Simulation summary

With PET-MAD, in a cluster expansion on structures that the potential relaxed and DFT didn't, we obtain for SrLa2Se2S2 (#24) (pair: S Se) a proportion of antisites at 1000 K predicted by a cluster expansion of machine learning interatomic potential energies of 50 % and an ordering energy from an MLIP-based cluster expansion of -5 meV per atom.
Calculations on NaGeB6 (Cmce) with MPB, on r2SCAN with the gap of HSE06 yield a shortest anomalous-dispersion wavelength λ_min of a waveguide of 555 nm.
Calculations on Sr3PbO4 (#221) with DFT-HSE06 (remark: or more) yield a min[E_VB1(k) − E_VB2(k)] for the top two valence bands near the VBM (HSE06) of 3.00 eV.
Calculations on BaCo2Ge2 (#139) with DFT-r2SCAN yield a bulk elastic modulus of 58 GPa.
Calculations on Pb4PoTe3 (Pm-3m) with DFT-HSE06 (remark: without spin-orbit coupling) yield a computed band gap E_g of 0.69 eV.
With DFT-r2SCAN, we obtain for wolframite-type scandium orthotantalate a formation energy from the elements of -3.48 eV per atom.
Calculations on rubidium(I) oxide (#164) with optB86b-vdW yield a magnetic moment of 0.00 μB per atom.
With r2SCAN+U, we obtain for SrNiO2 (#63) a bulk elastic modulus of 111 GPa.
With DFT-PBEsol, we obtain for Sc2NbMo2C4H (#166) a formation energy from the elements of -0.44 eV per atom.
Calculations on BaSrAlTaO6 (F-43m) (temperature: 300) with Boltzmann equation in the hybrid HSE06 yield an average lattice thermal conductivity at room temperature (HSE06) of 7.1 W/m·K, a lowest principal lattice thermal conductivity (LTC) at room temperature from an HSE06 phonon BTE calculation of 7.09 W/m·K, a highest-to-lowest directional ratio of lattice thermal conductivity κ_l at room temperature obtained by solving the BTE with HSE06 of 1.00, an average phonon linewidth as a percentage of frequency at room temperature from a BTE calculation at the HSE06 level of 1.67 % and a relative coherence contribution to the lattice thermal conductivity at room temperature (BTE, HSE06) of 5.06 %.
Calculations on PtAu3H (P3m1) with DFT-r2SCAN yield a density ρ of 17.84 g/cm³ and a density of states at the Fermi level of 0.255 per eV per atom.
Calculations on Ta5Fe6GeSb4 (P1) with DFT-r2SCAN yield an atomic volume of 16.3 Å^3/atom.